Computed values

| crystal | system | theory | remark | final-state energy on the reaction path, measured from the unreacted neutral dangling bond and isolated H₂O [eV] |
|---|---|---|---|---|
| In dangling bond (back-bonded to two As and one O) near the Al₂O₃/In-terminated InAs(001) interface | 0.7 Å into the InAs from interface 2, the lower cation-terminated (001) face of InAs against Al2O3, total charge 0, reaction: In• + H2O → In-OH + H | HSE06 | one path at one site in one model; the released atom ends up bonded, not free; an end point may not be fully relaxed; the products have a lower arrangement; not checked against measurements | 1.94 |
| Si dangling bond with three O back-bonds near the nitrided SiO₂/Si₀.₇₅Ge₀.₂₅(110) interface, with the Si₀.₇₅Ge₀.₂₅ strained to Si | 6.1 Å into the amorphous SiO2 from interface 1, total charge 0, reaction: Si• + H2O → Si-OH + H | RPBE | one path at one site in one model; the bonds that change differ from those named; only one step of a longer route, starting from an intermediate; the products have a lower arrangement; not checked against measurements | 0.03 |